We ran r2SCAN on Ga2Al3P5 (Cm) and found that its lattice parameter a is 12.81 angstrom, its unit-cell edge length b is 3.866 angstrom, its unit-cell edge length c is 9.462 angstrom, its ρ_calc is 3.056 g/cm^3, its nearest-neighbor distance averaged over all atoms is 2.365 angstrom and its conventional-cell β is 119.5 degrees.

We ran PBEsol on WGeSi (Ibam) and found that its lattice parameter a is 8.007 angstrom, its unit-cell edge length b is 9.231 angstrom, its unit-cell edge length c is 4.602 angstrom, its ρ_calc is 11.11 g/cm^3, its nearest-neighbor distance averaged over all atoms is 2.615 angstrom and its shortest interatomic distance d_min is 2.614 angstrom.

When chalcopyrite CdSnAs2 is calculated with PBEsol, the lattice parameter a is 6.111 angstrom, the unit-cell edge length c is 12.01 angstrom, the ρ_calc is 5.643 g/cm^3, the nearest-neighbor distance averaged over all atoms is 2.628 angstrom and the shortest interatomic distance d_min is 2.626 angstrom. In the lab, it shows a = 6.094, c = 11.918 Å (chalcopyrite, x-ray diffraction) and a density of 5.72 g/cm³ (chalcopyrite).

When Ga substituting for Si (site 2 of 4) in Zr2TiPdSi4 (Pm) (6.25% Ga) is calculated with r2SCAN, the lattice parameter a is 5.034 angstrom, the unit-cell edge length b is 3.728 angstrom, the unit-cell edge length c is 7.181 angstrom, the doped-site bond distance d_avg, averaged over the 9 nearest neighbours is 2.749 angstrom and the relative variation of the volume per atom is 0.204 %.